DFT results

Task: estimate the DFT (PBEsol) result for tetragonal CdCu2O4 (I4_1/a) ((001) in-plane biaxial strain of +3%).
Answer: energy difference ΔE with respect to the unstrained lattice 9.907 meV/atom and average in-plane stress (σxx + σyy)/2 (tensile > 0) 5.183 GPa

Task: estimate the PET-OMat-S (machine-learned potential) result for trigonal AlGa5As4Sb2 (P3m1) ((0001) in-plane biaxial strain of +2.4%).
Answer: energy difference ΔE with respect to the unstrained lattice 11.20 meV/atom and average in-plane stress (σxx + σyy)/2 (tensile > 0) 2.743 GPa

Q: What does DFT (PBEsol) give for Sr3V2O8 (R-3m) (+1.5% uniaxial strain along [1-100])?
A: The energy difference ΔE with respect to the unstrained lattice is 0.803 meV/atom and the σ_uniaxial (tensile > 0) is 1.318 GPa.

Task: estimate the PET-OMat-S (machine-learned potential) result for rhombohedral GaZn3Y4 (R-3m) (uniaxial [1-100] strain of +2.4%).
Answer: energy difference ΔE with respect to the unstrained lattice 3.568 meV/atom and σ_uniaxial (tensile > 0) 2.037 GPa

Task: estimate the CHGNet 0.3.0 (machine-learned potential) result for orthorhombic PtNi (Amm2) (uniaxial [001] strain of +1%).
Answer: energy difference ΔE with respect to the unstrained lattice 0.404 meV/atom and σ_uniaxial (tensile > 0) 1.028 GPa

Task: estimate the MACE-MPA-0 (machine-learned potential) result for FePtNi14 (Amm2) (-2.25% biaxial strain in the (100) plane).
Answer: energy difference ΔE with respect to the unstrained lattice 17.43 meV/atom and average in-plane stress (σxx + σyy)/2 (tensile > 0) -11.61 GPa

Task: estimate the SOGGA result for tetragonal WCo2Si3 (P-4m2) ((001) in-plane biaxial strain of -0.8%).
Answer: energy difference ΔE with respect to the unstrained lattice 2.143 meV/atom and average in-plane stress (σxx + σyy)/2 (tensile > 0) -3.208 GPa

Q: What does MEAM (force field) give for FeCoMn (Pnma) (+2% uniaxial strain along [010])?
A: The energy difference ΔE with respect to the unstrained lattice is 2.971 meV/atom and the σ_uniaxial (tensile > 0) is 4.084 GPa.

Task: estimate the r2SCAN meta-GGA result for trigonal TiMgF6 (P-31c) (uniaxial ε_[0001] = +3%, ε⊥ = 0).
Answer: energy difference ΔE with respect to the unstrained lattice 2.927 meV/atom and σ_uniaxial (tensile > 0) 3.451 GPa

Q: What does MACE-MPA-0 (machine-learned potential) give for Rb3TcO4 (I-42m) (-2% uniaxial strain along [100])?
A: The energy difference ΔE with respect to the unstrained lattice is 1.240 meV/atom and the σ_uniaxial (tensile > 0) is -0.874 GPa.

Q: What does DFT (PBEsol) give for tetragonal AuAgPt6 (P4/mmm) ((001) in-plane biaxial strain of +3%) (remark: doubtful)?
A: The energy difference ΔE with respect to the unstrained lattice is 15.39 meV/atom.

Q: What does MACE-MPA-0 (machine-learned potential) give for tetragonal Zn4CdO5 (I4/mmm) ((001) in-plane biaxial strain of +2%)?
A: The energy difference ΔE with respect to the unstrained lattice is 4.183 meV/atom and the average in-plane stress (σxx + σyy)/2 (tensile > 0) is 2.898 GPa.